Computed values

Hf5Si4 (110) surface in P41212, terminated by a half layer of Hf, with 2 Si beneath | r²SCAN | displacement of surface hafnium atoms away from the middle of the slab: -0.17 Å
1T-zirconium disulfide | r2SCAN+rVV10 | ΔE_hull: 0.0 meV atom⁻¹ | cohesive energy Ec: 5.84 eV/atom | density: 3.76 g/cm^3 [experimental value: cohesive energy = 5.98 eV per atom (heats of formation), density = 3.82 g/cm³ (pycnometry)]
Ca2Pt6B in Fm-3m, (110) surface, ending in 2 Pt over Ca2Pt2B | r²SCAN | isotropic part of the surface stress tensor (positive for tension): 1.0 N/m
BaZnPF in P4/nmm, H at an interstitial site (H_i), at the chemical potential limit most favorable to the defect | r2SCAN with HSE06 band edges | formation energy at the VBM for charge state +1: 0.47 eV | formation energy at the VBM for charge state 0: 1.68 eV | formation energy at the VBM for charge state -1: 3.48 eV
sodium tetrasulfide in I-42d, substitutional P on the S site (PS), Wyckoff position 16e at (0.12, 0.65, 0.65) | r2SCAN with HSE06 band edges | emission linewidth at 300 K for electron capture by the 0 charge state: 0.41 eV
Pt0.25Pd0.75S in P42/m, substitutionally disordered alloy | HSE06 | calculated band gap: 0.96 eV
monoclinic zirconium dioxide, N–N complex (NO–NO) | HSE06 (remark: N_O–N_O(+6) may not be converged; shallow levels aren't counted) | maximum stable defect charge q: 6 e
scheelite-type strontium chromate, native O interstitial (O_i) | r2SCAN with HSE06 band edges (remark: further charges may be stable) | unpaired electron count at charge +2: 2 | unpaired electron count at charge 0: 0.00 | unpaired electron count at charge -2: 0.00